Computed values

Q: What does r2SCAN give for the (102) Ba2PdGa7 surface in P4mm?
A: The γ_surf is 0.84 J/m^2.

Task: estimate the r²SCAN+U, from the elastic constants result for normal spinel MnGa2O4.
Answer: longitudinal elastic wave velocity of the polycrystalline aggregate 7.00 km s⁻¹, v_t (polycrystal) 3.50 km s⁻¹ and Debye temperature (T_D) derived from the elastic tensor 524 K

Task: estimate the r2SCAN result for the (001) YRh4Ge2 surface in Pnma.
Answer: γ_surf 1.65 J/m^2

Q: What does strained cells' stresses (r²SCAN+rVV10) give for MgCdTeS in P3m1?
A: The longitudinal elastic stiffness given to AMSET is 68 GPa.

Task: estimate the r²SCAN+rVV10 result for Sr2BiScO6 in P21/c.
Answer: ΔE_f -2.75 eV/atom

Q: What does r²SCAN+rVV10 give for NaCdSbS3 in C2/c?
A: The shear modulus μ is 17 GPa and the elastic modulus is 43 GPa.

Q: What does DD-r²SCANH with spin-orbit coupling give for BaZnO2 in P3_121?
A: The computed energy gap is 5.00 eV.

Q: What does r²SCAN, intrinsic part, bands filled at 300 K give for BiNiSe in P2_13 (remark: without its moments)?
A: The unconventional spin Hall conductivity (r²SCAN, spin polarisation along the spin flow) is 77 ħ/e S/cm and the spin-Hall conductivity (SHC) at the r²SCAN level is 472 ħ/e S/cm.

Q: What does r2SCAN give for BaMgF4 in Cmc2_1?
A: The κ_lat along the a axis at 300 K from the phonon Boltzmann equation in r2SCAN is 1.98 W/(m·K), the BTE-calculated b-direction phonon thermal conductivity κ_ph at 300 K in r2SCAN is 1.26 W/(m·K), the lattice thermal conductivity along [001] at 300 K obtained by solving the BTE with r2SCAN force constants is 1.82 W/(m·K), the Λ at κ_cum/κ_L = 0.5 (r2SCAN phonon BTE, 300 K) is 16.6 nm, the lattice contribution to the thermal conductivity at 300 K (directional average, single isotope per element, r2SCAN + BTE) is 1.69 W/(m·K) and the r2SCAN BTE 4ph share of heat-carrying phonon scattering at T = 300 K is 15.0 %.

Task: estimate the r2SCAN result for Sc3CuAl3Si2 in P-62m.
Answer: maximum zone-center phonon frequency without the nonanalytic correction 354 cm⁻¹, lowest optical phonon frequency 156 cm⁻¹ and root-mean-square vibrational frequency 251.3 cm⁻¹

Q: What does HSE06+D3 give for Cu2HgSnSeS3 in Cm?
A: The ΔE_f is -0.39 eV/atom.

Q: What does PBEsol give for YGe2 in Cmmm (wavelength: 633, thickness: 10)?
A: The ⟨σ_abs⟩/V over the 400–700 nm band for a small sphere in H₂O is 13.8 μm² per μm³, the ⟨σ_abs⟩/V over the 700–1350 nm band for a small sphere in H₂O is 3.9 μm² per μm³ and the ⟨ε_2^inter⟩ (λ = 800–2500 nm) is 57.6.